First-principles data

r2SCAN meta-GGA gives AlB2 (P6/mmm) an α²F-weighted log-average phonon energy from r2SCAN of 47.2 meV, a r2SCAN London penetration depth λL in the clean limit of 26 nm, an intrinsic coherence length ξ0 from r²SCAN of 520 nm, a superconducting gap variation over the Fermi surface (r2SCAN) of 99 % and an electron–phonon coupling constant times mean square phonon energy in r2SCAN of 1621 meV². r2SCAN meta-GGA predicts that Ta3SeS8 (P21/m) has an optical transmission window width above the lowest-energy plasmon of 0.01 eV, a spectral width of the hyperbolic region of 0.56 eV, a chroma in the L*a*b* color space of 5, a lightness in CIE L*a*b* colour space of 66, an a* (CIE 1976 L*a*b*) of -4 and a b* of -2. r2SCAN meta-GGA gives a (151)-oriented surface of CaPb5 (Cmmm) a work function Φ of 3.74 eV. r2SCAN meta-GGA predicts that a (001)-oriented surface of KBa2Sb2O7 (I4/mmm) has a work function Φ of 1.38 eV. TASK gives TaAsO5 (P-1) a calculated Eg,dir^TASK − Eg,fund^TASK of 0.24 eV. r2SCAN+U gives FeV3O8 (P1) a G of 81 GPa and a Young's modulus E of 207 GPa. r2SCANh predicts that La2(N3)NF2 (C2/m) has a calculated bandgap of 3.01 eV. r2SCAN meta-GGA gives GaP2 (Cmc21) a total magnetic moment per atom of 0.00 Bohr magnetons per atom. r2SCAN meta-GGA predicts that ZrMoGe (P-62m) has a G of 83 GPa and a Young's modulus E of 214 GPa. r2SCAN meta-GGA predicts that DyErNi3P3O (P4/nmm) has a bulk modulus B0 of 133 GPa. r2SCAN meta-GGA gives CaNiO3 (Cmcm) a mass per unit volume of 4.90 g cm⁻³, a formation energy ΔEcp relative to the most competing phases of 86 meV per atom and an atomisation energy per atom of 4.89 eV/atom. r2SCAN meta-GGA predicts that O'3-sodium nickelate (C2/m) has a G of 81 GPa and a Young's modulus E of 202 GPa. r2SCAN+rVV10 predicts that PbAuF5 (C2/c) has a total magnetic moment per atom of 0.00 Bohr magnetons per atom. HSE06 hybrid DFT predicts that Tl2PdSe2 (Pbam) has a calculated direct band gap of 1.07 eV, a mass per unit volume of 8.44 g cm⁻³ and a formation energy ΔEcp relative to the most competing phases of 16 meV per atom. r2SCAN meta-GGA predicts that HfTi2TaN4 (P-3m1) (no spin) has a volume of 10.3 Å^3/atom. r2SCAN+rVV10 gives Mg3Te2I2 (Pmn21) a bulk modulus B0 of 20 GPa. r2SCAN+U gives NaPb2Mn2V3O12 (C2/c) a ΔHf of -2.18 eV/atom. r2SCAN meta-GGA predicts that MgTi2TaN4 (P4/mmm) has a spectral width of the hyperbolic region of 0.00 eV, a chroma in the L*a*b* color space of 39, a lightness in CIE L*a*b* colour space of 70, an a* (CIE 1976 L*a*b*) of 21, a b* of 33 and a minimum plasma frequency over polarization directions of 6.69 eV. r2SCAN meta-GGA gives SmNi2B2C (I4/mmm) a volume of 11.0 Å^3/atom. DFT (PBEsol) gives a (001)-oriented surface of Ta3Mo3N4 (Amm2) a surface formation energy of 1.48 J m⁻². r2SCAN meta-GGA predicts that a (11-20)-oriented surface of Ta4CN3 (P-6m2) has a work function Φ of 4.51 eV. r2SCAN+rVV10 predicts that SbP (antimony phosphide) (R3m) has a ΔHf of 0.08 eV/atom. r2SCAN meta-GGA gives ZrSn2O6 (Cmmm) a mass per unit volume of 6.33 g cm⁻³, a formation energy ΔEcp relative to the most competing phases of 27 meV per atom and an atomisation energy per atom of 5.72 eV/atom. r2SCAN, Reuss's bound at 300 K predicts that Pb2Sb2O7 (Ima2) has a BR (300 K, r2SCAN) of 122.4 GPa.